{"compound": "Cs4BeAl3Ti3O12(AsO4)", "space_group": "P1, No. 1", "method": "r2SCAN", "formation enthalpy [eV/atom]": -2.8}
{"compound": "LaInN2", "space_group": "Pna21", "method": "HSE06", "formation enthalpy [eV/atom]": -0.6}
{"compound": "RbKNaTlF6", "space_group": "P2_1, No. 4", "method": "HSEsol", "formation enthalpy [eV/atom]": -2.5}
{"compound": "Pt12CuAu5", "space_group": "P31m, No. 157", "method": "r2SCAN", "formation enthalpy [eV/atom]": 0.0}
{"compound": "Re24CuB32", "space_group": "P-3m1, No. 164", "system": "spin-unpolarized", "method": "r2SCAN", "formation enthalpy [eV/atom]": -0.3}
{"compound": "Mo8TcSb", "space_group": "Cmcm, No. 63", "system": "spin-unpolarized", "method": "r2SCAN+rVV10", "formation enthalpy [eV/atom]": 0.0}
{"compound": "half-Heusler ZrCoSb", "method": "r2SCAN+rVV10", "formation enthalpy [eV/atom]": -0.8}
{"compound": "MgInGaS4", "space_group": "P4_122, No. 91", "method": "r2SCAN", "formation enthalpy [eV/atom]": -1.0}
{"compound": "Zr9Ga2C6", "space_group": "P2/m, No. 10", "method": "r2SCAN", "formation enthalpy [eV/atom]": -0.9}
{"compound": "Ga2AlP3", "space_group": "P3m1, No. 156", "method": "r2SCAN", "formation enthalpy [eV/atom]": -0.6}
{"compound": "In27As26I", "space_group": "F-43m, No. 216", "method": "PBEsol", "formation enthalpy [eV/atom]": -0.2}
{"compound": "YS (yttrium monosulfide)", "space_group": "P4mm, No. 99", "method": "r2SCAN+rVV10", "formation enthalpy [eV/atom]": -2.3}